Computed values

Si(100)-(2×1), with one Cl on each dimer atom, etch step (*Ge)SiCl3 + *Ge-Cl → *Ge-*Ge + SiCl4(g) (SiCl4 leaving, with a neighbour's Cl; once the site has reacted with 2 Cl2; Ge in place of three of the site's Si neighbours), 1.18 nm² cell by HSE06-D3(BJ)//r2SCAN+rVV10 (remark: r2SCAN+rVV10 missed its lab check on barriers; includes the strain of a crowded layer; other bonds change too) → barrier for the reverse step, starting from the adsorbed products 1.50 eV